{"formula": "MnFe2Ni9", "sg": "P-3m1", "case": "+1.5% biaxial strain in the (0001) plane, other dimensions held", "xc": "DFT (r2SCAN)", "net magnetic moment [μB per atom]": 1.35}